DFT results

* HfZrO4 (Pc), C on O's site next to interstitial H, on the O site with 1 Hf + 2 Zr neighbours at a mean 2.11 Å, net spin 0 μB at charge +1 and 1 μB at charge 0: HSE06 hybrid DFT (remark: a lower electronic state was found; one charge is never the lowest (negative U); one vibration describes it poorly; the host also self-traps holes; such values missed their lab check) emission width at 0 K (hole capture at charge 0) 0.47 eV
* 3C-silicon carbide, $\mathrm{Au_{Si}}$ center, spin-polarized, total moment 2 μB at charge state +1 and 3 μB at charge state 0: HISS (remark: such values missed their lab check) emission width at 0 K (electron capture at charge +1) 0.34 eV, emission width at 0 K (hole capture at charge 0) 0.32 eV